Computed values

At the DFT (PBE) level, trigonal TiNbAlC (P3̄m1, No. 164) (biaxial ε∥ = +1.5%, (0001) plane) shows a density of states within about 0.2 eV of the Fermi level of 0.323 states/eV per atom.
According to DFT (PBEsol), CuZn (R-3m) has a density of states within about 0.2 eV of the Fermi level of 0.273 states/eV per atom.
According to PW91, tetragonal Nb₂Cr₂CN (P4mm, No. 99) (uniaxial [100] strain of +3%) has a density of states within about 0.2 eV of the Fermi level of 0.459 states/eV per atom.
At the DFT (PBE) level, monoclinic HfZrN₂ (C2/m, No. 12) shows a density of states within about 0.2 eV of the Fermi level of 0.260 states/eV per atom.
At the DFT-LDA level, tetragonal PtAu₂ (I4/mmm, No. 139) shows a density of states within about 0.2 eV of the Fermi level of 0.460 states/eV per atom and a mean Fermi velocity of 7.550 10⁵ m/s.
According to RPBE, Hf2ZrC2N (P3m1) (+1.2% biaxial strain in the (0001) plane) has a density of states within about 0.2 eV of the Fermi level of 0.171 states/eV per atom.
At the WC level, Ca2LaCP (P4mm) shows a density of states within about 0.2 eV of the Fermi level of 0.126 states/eV per atom.
At the r2SCAN meta-GGA level, orthorhombic HfZrTi₂Si₄ (Pmmm, No. 47) (5 GPa) shows a density of states within about 0.2 eV of the Fermi level of 0.499 states/eV per atom.
At the DFT (PBEsol) level, hexagonal WCo₃ (P6₃/mmc, No. 194) (in the WRu₃ lattice) shows a density of states within about 0.2 eV of the Fermi level of 0.885 states/eV per atom, a spin polarisation near the Fermi level of -18.05 % and a largest spin moment on one atom of 0.528 μB.
At the rSCAN level, TiHfCN (R3m) (+1% uniaxial strain along [11-20], other dimensions held) shows a density of states within about 0.2 eV of the Fermi level of 0.301 states/eV per atom and a mean Fermi velocity of 6.598 10⁵ m/s.
According to LDA (VWN), TaNbCN (P3m1) (+1.5% uniaxial strain along [0001]) has a density of states within about 0.2 eV of the Fermi level of 0.584 states/eV per atom and a mean Fermi velocity of 3.793 10⁵ m/s.
According to DFT (PBEsol), orthorhombic Fe₃NiO₄ (Pmmm, No. 47) (biaxial ε∥ = +2%, (001) plane) (remark: doubtful) has a density of states within about 0.2 eV of the Fermi level of 0.989 states/eV per atom, a spin polarisation near the Fermi level of -44.74 % and an energy relative to the unstrained cell of 21.62 meV/atom.
At the DFT (PBEsol) level, NiPtS2 (P-3m1) shows a density of states within about 0.2 eV of the Fermi level of 0.607 states/eV per atom and a mean Fermi velocity of 3.360 10⁵ m/s.
At the DFT (PBEsol) level, AuSn3 (Pm-3m) (remark: doubtful) shows a density of states within about 0.2 eV of the Fermi level of 0.331 states/eV per atom and a mean Fermi velocity of 10.23 10⁵ m/s.
At the PW91 level, tetragonal Ta₂Al₃ (P4/m, No. 83) (in the Ta₂Ga₃ lattice) shows a density of states within about 0.2 eV of the Fermi level of 0.420 states/eV per atom.
At the LAK level, rhombohedral PtNi₃Si₄ (R3, No. 146) (biaxial ε∥ = -4.5%, (0001) plane) shows a density of states within about 0.2 eV of the Fermi level of 0.416 states/eV per atom.
According to DFT (PBE), PdCuAuBi (F-43m) (at 5 GPa) has a density of states within about 0.2 eV of the Fermi level of 0.269 states/eV per atom and a mean Fermi velocity of 8.733 10⁵ m/s.
According to DFT (PBE), PtPdSnSi (Pmc21) has a density of states within about 0.2 eV of the Fermi level of 0.243 states/eV per atom.
According to DFT-LDA, tetragonal MgCu₃S₄ (P4mm, No. 99) has a density of states within about 0.2 eV of the Fermi level of 0.316 states/eV per atom.
At the rev-vdW-DF2 level, hexagonal VReS₂Te₂ (P6̄m2, No. 187) shows a density of states within about 0.2 eV of the Fermi level of 0.663 states/eV per atom, a spin polarisation near the Fermi level of -18.36 % and a largest spin moment on one atom of 0.756 μB.
According to AM05, trigonal VSiC₂ (P3m1, No. 156) has a density of states within about 0.2 eV of the Fermi level of 0.241 states/eV per atom.
According to DFT (PBEsol), rhombohedral AlTaW₂Mo₄ (R3̄m, No. 166) has a density of states within about 0.2 eV of the Fermi level of 0.710 states/eV per atom.
According to r2SCAN meta-GGA, face-centered cubic Ag has a density of states within about 0.2 eV of the Fermi level of 0.249 states/eV per atom and a mean Fermi velocity of 15.01 10⁵ m/s.
At the DFT (PBE) level, monoclinic Pt₂Ni₂GeSi₃ (Pm, No. 6) (biaxial ε∥ = -0.8%, (100) plane) shows a density of states within about 0.2 eV of the Fermi level of 0.345 states/eV per atom and a mean in-plane stress, positive in tension of -2.108 GPa.
At the DFT (PBEsol) level, tetragonal V₂O₅ (I4/mmm, No. 139) shows a density of states within about 0.2 eV of the Fermi level of 0.295 states/eV per atom.
At the LAK level, CaCu5-type LaNi₅ shows a density of states within about 0.2 eV of the Fermi level of 0.695 states/eV per atom, a spin polarisation near the Fermi level of -55.34 % and a largest spin moment on one atom of 0.609 μB.
At the TPSS level, orthorhombic ZrTiSi₂ (Pmc2₁, No. 26) (uniaxial [001] strain of +2%) shows a density of states within about 0.2 eV of the Fermi level of 0.311 states/eV per atom.
According to PW91, Heusler TiFe2Sn (Fm-3m) (-1% biaxial strain in the (001) plane) (remark: doubtful) has a density of states within about 0.2 eV of the Fermi level of 0.116 states/eV per atom.
At the DFT-LDA level, monoclinic V₂W₃C₂N₃ (Pm, No. 6) (biaxial ε∥ = +3%, (001) plane) shows a density of states within about 0.2 eV of the Fermi level of 0.229 states/eV per atom and a mean in-plane stress, positive in tension of 25.55 GPa.
According to DFT (PBE), Ca3Zr3Sn2C2 (P-4m2) has a density of states within about 0.2 eV of the Fermi level of 0.527 states/eV per atom.
At the WC level, tetragonal CoCuAl₂ (P4/mmm, No. 123) shows a density of states within about 0.2 eV of the Fermi level of 0.492 states/eV per atom and a mean Fermi velocity of 4.428 10⁵ m/s.
At the DFT (PBE) level, cubic Co₃RhAl₄ (Im3̄m, No. 229) (biaxial ε∥ = -2.25%, (110) plane) shows a density of states within about 0.2 eV of the Fermi level of 0.393 states/eV per atom and a mean in-plane stress, positive in tension of -9.807 GPa.